Calculated properties

DFT (r2SCAN) run on MnSe6Ti2 (space group C2/m), titanium-site vanadium, site fraction 1/6 (remark: doubtful: it includes the strain energy of another functional's geometry) finished: substitution energy E_sub = 1.36 eV
vdW-DF2 run on BeHgS4Zn2 (space group R3m), (11-20) face, 9.4 Å thick (remark: doubtful: it includes the strain energy of another functional's geometry) finished: surface formation energy = 0.23 J/m²
DFT-PBEsol run on In4La3Mg2 (space group C2/m), (110) face, 9.0 Å thick finished: workfunction = 3.24 eV
PET-MAD-S 1.6 (machine-learned potential) run on CuAgGe2P2S2 (space group Pm) finished: atomic volume = 20.2 A^3/atom
DFT-PBEsol run on AuNiTi2 (space group P4mm) finished: bulk modulus K = 162 GPa
hybrid DFT (HSE06) run on ordered Ba0.5Ca1.5Ge (space group Pmc21), (010) face, 9.0 Å thick finished: E_vac − E_CBM = 2.41 eV
r2SCAN+rVV10 run on MgZrCo4 (space group F-43m), Al substituting for Mg, 1 in 4 (remark: doubtful: it includes the strain energy of another functional's geometry) finished: substitution energy E_sub = -0.79 eV
r2SCAN+SOC run on IrB (space group P4/nmm), (100) surface, 17.1 Å film finished: surface formation energy = 2.42 J/m²
DFT (r2SCAN) run on GaY4Zn3 (space group R-3m), neutral zinc vacancy (VZn) (14-fold site), 32-atom simulation cell finished: average outward movement of the atoms coordinating the defect site = -0.001 Å, largest host-atom relaxation distance = 0.105 Å
MACE-MPA-0 (machine-learned potential) run on Ba2NbO6Tl (space group R-3), neutral hydrogen interstitial (H_i), 30-site supercell, all Δμ = 0 relative to the elemental phases finished: defect formation energy = 0.24 eV
hybrid DFT (HSE06) run on CrMo3W5 (space group Imm2) finished: heat of formation = 0.14 eV per atom
r2SCAN+D3(BJ) run on V2Sn2S5Se3 (space group Pm), Cl substituting for Se (site 2 of 3), 1 in 6 finished: total magnetization of the cell = 4.951 Bohr magnetons, largest atomic spin magnetic moment = 1.505 Bohr magnetons